Computed values

According to GGA-PBEsol, orthorhombic TiSc₂N (space group Immm) has a cell volume per atom of 16.5 Å^3/atom.